Simulation summary

## BaZnCrF7 in P21/c
r²SCAN+U results
energy above the convex hull: 1 meV/atom
mass density: 4.93 g/cm3